Calculated properties

| Crystal | Case | Method | Remark | Net s spin on the atom (in its PAW sphere) [electrons] | Net p spin on the atom (in its PAW sphere) [electrons] | Net d spin on the atom (in its PAW sphere) [electrons] |
|---|---|---|---|---|---|---|
| low-density non-crystalline InGaZnO<sub>4</sub> (mass density 5.53 g/cm³) | In atom (neighbours O at 2.09, 2.15, 2.18, 2.20, 2.25 and 2.26 Å; nearest metal Ga at 2.79 Å; 4.91 Å from the defect) at an O vacancy holding one H (charge 0; as H on metal; the missing O was bonded to 2 In and 1 Zn; nearest metals In at 1.9 Å, In at 2.3 Å, Zn at 2.4 Å, In at 3.2 Å and Zn at 3.3 Å) | r2SCAN | a learned potential made the glass; this form is never the stable one in HSE06 | 0.003 | 0.000 | 0.001 |